Calculated properties

| Crystal | Space group | Functional | Result |
|---|---|---|---|
| C$_8$H$_7$CdFO$_6$ | P$\bar{1}$, #2 | r²SCAN+rVV10 | electron band mass 6.10 m_0 |
| EuAl$_2$Se$_4$ | Cccm, #66 | r²SCAN+rVV10 | n(Eu 5d) per atom summed over filled states 1.2; n(Eu 4f) per atom summed over filled states 7.0; centroid of the occupied Eu 4f PDOS (E$_{VBM}$ = 0) -0.07 eV; n(Al 3p) per atom summed over filled states 1.6; n(Se 4p) per atom summed over filled states 4.6; centroid of the occupied Se 4p PDOS (E$_{VBM}$ = 0) -4.07 eV |
| V4AlC2 | Cmcm | r²SCAN | Bader volume averaged over V sites 10.4 Å3; Bader volume averaged over Al sites 15.0 Å3; Bader volume averaged over C sites 11.2 Å3 |
| TaCo$_3$ | R$\bar{3}$m, #166 | r²SCAN | mean net atomic charge of Ta from Bader analysis 1.28 e; mean net atomic charge of Co from Bader analysis -0.43 e |